Calculated properties

1. monoclinic GaAlGeO₅ (Pc, monoclinic), neutral vacant Al site (VAl) (5-fold site), 32-atom supercell: PBE total spin magnetic moment of the cell 3 μB, highest spin moment of any atom 0.469 μB
2. willemite-II Si₃N₄, O incorporated on the N sublattice (ON), sublattice concentration 1/16: PBE (remark: doubtful) total spin magnetic moment of the cell 0.196 μB, highest spin moment of any atom 0.012 μB
3. monoclinic Ta₅NbN₆ (Pm, monoclinic), neutral Nb on the Ta site (NbTa) (site 4 of 5), vs. pure elements, 24 atoms/cell: PET-OMat-S (machine-learned potential) defect formation enthalpy ΔH_f 0.27 eV
4. trigonal PtTe₂ (P3̄m1, trigonal), neutral Te on the Pt site (TePt), 27-atom supercell: PBE electronic density of states near the Fermi level (within about 0.4 eV) 0.405 states/eV per atom
5. WC-type TaN(112̄0), film 7.3 angstroms in thickness: PBE electronic density of states near the Fermi level (within about 0.2 eV) 0.524 states/eV per atom
6. HfTiGe2Si2 (C2): PBEsol electronic density of states near the Fermi level (within about 0.2 eV) 0.348 states/eV per atom
7. rhombohedral ordered GaP₀.₆As₀.₄(112̄0) (R3m, rhombohedral), film 4.0 angstroms in thickness: r2SCAN+D4 E_vac − E_VBM 5.70 eV
8. 2H-SiC (P63mc), Sb substituting for Si, 1 in 18: PBE+D3 computed maximum gap around the Fermi energy 2.356 eV, computed gap between the highest occupied and lowest unoccupied levels 0.000 eV [measured: undoped SiC (2H, P63mc): band gap = 3.2 eV]
9. rock-salt LaTe (Fm-3m), (110) surface, 13.6 Å film: LDA (remark: doubtful: it includes the strain energy of another functional's geometry) specific surface energy 0.83 J/m2
10. trigonal PdNiGe (P3m1, trigonal): PBE electronic density of states near the Fermi level (within about 0.2 eV) 0.507 states/eV per atom
11. fluorite-type CoSi₂ (Fm3̄m, cubic), neutral vacant Si site (VSi), 48-atom supercell: r2SCAN electronic density of states near the Fermi level (within about 0.4 eV) 0.397 states/eV per atom
12. trigonal B₂PSb (P3m1, trigonal), neutral P self-interstitial (Pᵢ), vs. pure elements, 36 atoms/cell: MACE-MPA-0+D3(BJ) (machine-learned potential) defect formation enthalpy ΔH_f 2.57 eV
13. AuCd-type MoIr(110), film 8.2 angstroms in thickness: PBE computed E_g 0.00 eV [measured: bulk MoIr (Pmma): band gap = 0 eV (a metal, no gap)]
14. B4N3P (R-3m), sheet, 3 layers: r2SCAN+D3(BJ) cleavage energy 0.32 J/m2
15. GaAlP2 (P3m1), (11-20) surface, 3.8 Å film: LDA average nearest-neighbor distance ⟨d_NN⟩ 2.270 Å, film thickness t from the outermost nuclear positions 2.305 Å, closest atom–atom distance 2.261 Å
16. perovskite LaRhO₃(001), film 10.9 angstroms in thickness: r2SCAN specific surface energy 1.54 J/m2